Calculations on InAl2N3 in Imm2 ((001) plane strained biaxially by +3.6%) with PET-MAD-S 1.6 (machine-learned potential) yield an isotropic average of the lattice thermal conductivity tensor at 300 K of 63.63 W m-1 K-1 and an average lattice thermal conductivity of the isotopically pure crystal at 300 K of 63.89 W m-1 K-1. Calculations on Hg2Zn2Se3Te in R3m with PET-OMAD-S (machine-learned potential) yield an elastic tensor component C44 of 15.80 GPa, a Voigt-Reuss-Hill Poisson ratio ν_VRH of 0.344, a polycrystalline longitudinal sound velocity of 3.322 km/s, an aggregate shear-wave velocity VS of 1.621 km/s and a ΘD (elastic) of 180.8 K. With DFT-r2SCAN, we obtain for V5Mg in Cmmm a lowest optical phonon frequency at Γ (imaginary shown as negative) of 127.7 cm-1. With DFT-PBEsol, we obtain for NiWS4 in P2/c (remark: without LO-TO splitting) a top zone-centre optical mode of 441 cm-1. With DFT-HSE06, we obtain for CoRu3Pd4Si4 in I-42m a calculated VBM–CBM gap of 0.00 eV. Experimentally, CoPt (tetragonal, P4/mmm) has a saturation moment per atom of 1.18 μB. With PBEsol+SOC, we obtain for CoPt in Pmma a net magnetization of 1.13 μB per atom. With DFT-r2SCAN, we obtain for Pt2Al in Cmc21 a mean atomic volume of 15.2 A^3/atom. With PET-OMat-S (machine-learned potential), we obtain for Fe2NiSi in Imm2 a mean atomic volume of 11.2 A^3/atom. With optB88-vdW, we obtain for GePb2Te3 in P-3m1 a mean atomic volume of 32.6 A^3/atom. Calculations on Pd6In3Hf2Ga in Cmmm with r2SCAN+SOC yield a mean atomic volume of 17.3 A^3/atom. With DFT-PBEsol, we obtain for YIr2Zn in R3m (lattice fixed to that of YCo2Zn) an average nearest-neighbor distance of 2.502 angstrom and a mean distance between the iridium site and the 6 closest atoms of 2.476 angstrom. Calculations on MnNi3S4 in P-43m with r2SCAN+rVV10 yield a mean atomic volume of 16.4 A^3/atom. With LAK, we obtain for Pb6CdSTe6 in R3m (remark: doubtful: it includes the strain energy of another functional's geometry) a ΔEf of -0.48 eV/atom. With HSE06+D3, we obtain for hydrogen bromide phase III in Cmc21 (at 1 GPa) a maximum first-shell bond length around hydrogen of 1.443 angstrom and a (V − V0)/V0 of -15.03 %. With revTPSS, we obtain for Zr3PbO8 in C222 (remark: doubtful: it includes the strain energy of another functional's geometry) a mixing enthalpy with respect to I41/amd PbO2 and I41/amd ZrO2 of 17.89 meV atom⁻¹. Calculations on Si3Ge2Sn in I-4m2 with DFT-PBEsol yield a lowest optical phonon frequency at Γ (imaginary shown as negative) of 60.52 cm-1, an isotropic average of the lattice thermal conductivity tensor at 300 K of 22.90 W m-1 K-1, a lattice thermal conductivity κ⊥ (normal to c) at 300 K of 26.65 W m-1 K-1 and an average lattice thermal conductivity of the isotopically pure crystal at 300 K of 25.09 W m-1 K-1.